Simulation summary

According to rMS-RPBEl, Ag2PdHg2Cl8 (space group C2/m) (remark: doubtful: it includes the strain energy of another functional's geometry) has a ΔHf of -0.37 eV atom⁻¹. At the r²SCAN level, PtNi2In4 (space group No. 166) shows a ΔHf of -0.23 eV atom⁻¹. At the LDA level, Sn4Cd2S3Te3 (space group No. 6) (remark: doubtful: it includes the strain energy of another functional's geometry) shows a ΔHf of -0.40 eV atom⁻¹. According to r²SCAN, Ni8AgAl3 (space group No. 187) (remark: doubtful: it includes the strain energy of another functional's geometry) has a ΔHf of -0.22 eV atom⁻¹.